1. Er₂Ba₃O₅Te in P4/mmm: HSE06 (remark: 4f levels left out) theoretical least direct gap 3.03 eV
2. KSiHS in P2₁/m: HSE06 theoretical least direct gap 1.97 eV